Calculated properties

According to r²SCAN, a (001) slab of CaC2-type barium dioxide (film 3.4 angstroms in thickness) has an average nearest-neighbour interatomic distance of 1.933 Å, a film thickness measured between the outermost atomic centers of 1.500 Å and a minimum distance between any two atoms of 1.501 Å.